compound	space group	case	method	remark	electron band mass [m_0]
Cd1 Se1 Te4 Zn4	R3m	-	TASK	-	0.18
S7 Se1 Sn4	R3m	-	MGGAC	-	0.43
Bi2 Mg1 O6	C2/m	-	r2SCAN+D3(BJ)	-	0.22
Cs2 S2 Te1	Cmc2_1	-	N12	-	0.64
Mg1 O6 Sc2 Si1	R3	-	DFT-PBEsol	-	2.14
Al1 In1 Li2 S2 Se2	C2	-	MVS	-	0.40
Na2HgTe2	I4/mmm	-	DFT-PBEsol	-	0.24
Al2 Ca1 Se2 Te2	Pnc2	-	DFT-PBEsol	-	0.37
O6 Sb1 Sc1 Sr2	C2/m	-	MS2	-	0.61
Mg4S2SeTe	C2/m	-	DFT (LDA)	doubtful	0.27
In1 N4 Sc2 Y1	R-3m	-	optB86b-vdW	-	0.40
MgGa2SnN4	I-42m	-	DFT (LDA)	-	0.15
As4 Mg3 Na2 Rb2 Zn1	Fmm2	-	BLYP	-	0.10
Bi1 I1 K2 O6	Fm-3m	-	DFT (LDA)	-	0.24
Al5 As4 Sb1	I-4	-	DFT-PBEsol	doubtful	0.31
Cu2Ga2Te3S	C2	-	HSE12s	-	0.14
Al2 Ga1 P2 Sb1	Imm2	-	DFT-HSE06	-	0.21
Bi1 S4 Tl2 Y1	P2/m	-	HLE16	doubtful	0.36
Na2ZnSnS4	I-42m	-	DFT-PBEsol	-	0.25
Cs1 Cu1 F6 Fr2	Fm-3m	-	DFT-r2SCAN	doubtful	2.05
C2 N6 Si1 Y2	C2/m	-	vdW-DF-C09	-	1.06
N2 Si1 Zn1	R3m	-	DFT-r2SCAN	-	0.25
Na2Mg2SbAs	P4mm	1 + 1 superlattice	BEEF-vdW	-	0.13
As1 Bi1 Rh2 Ti2	P-4m2	-	optB86b-vdW	doubtful	0.69
Br2 I1 Na1	P6_3/mmc	-	HISS	-	0.43
Cu4Cd2SiGeS8	Pm	-	WC	-	0.14
Zn4SSeTe2	R3m	-	TASK	-	0.21
Al1 Cd1 Ga1 S2 Se1 Te1	P1	-	DFT-PBEsol	-	0.19
Li2TaNbO4	P-3m1	2 + 2 superlattice	WC	-	2.27
NaCu2PSe4	I-42m	-	DFT (LDA)	-	0.13
Ag4 Br1 Cl3	I-42m	-	DFT-r2SCAN	-	0.30
Ca1 Li2 O1 S1	P4/mmm	-	DFT-PBEsol	-	0.44